{"formula": "AgPtF5", "sg": "C2/c", "xc": "r²SCAN", "number of 4d electrons per silver atom in filled states": 9.8, "band center ε_4d − E_VBM of occupied Ag states [eV]": -0.90, "number of 5d electrons per platinum atom in filled states": 7.4, "band center ε_5d − E_VBM of occupied Pt states [eV]": -3.89, "number of 2p electrons per fluorine atom in filled states": 5.6, "band center ε_2p − E_VBM of occupied F states [eV]": -4.37}
{"formula": "TlCs5F6", "sg": "C2/m, no. 12", "xc": "r2SCAN shifted to the HSE06 gap", "refractive index in the long-wavelength limit": 1.60, "high-frequency dielectric constant": 2.55, "589 nm refractive index": 1.61, "birefringence Δn at long wavelengths": 0.001, "Δn(589 nm)": 0.001, "constringence": 49}
{"formula": "ZnPd5Si", "sg": "P4/mmm, no. 123", "xc": "r²SCAN", "CIE 1976 lightness": 80, "redness (a*)": 2, "CIELAB b* (+ yellow, − blue)": -2, "C* (CIELAB color)": 3}
{"formula": "Al8Cu4Lu", "sg": "I4/mmm, no. 139", "xc": "r²SCAN", "Cu–Al nearest-neighbor distance [Å]": 2.53, "nearest-neighbour Cu–Cu distance [Å]": 2.53, "nearest-neighbour Al–Al distance [Å]": 2.66, "Lu–Al nearest-neighbor distance [Å]": 3.03}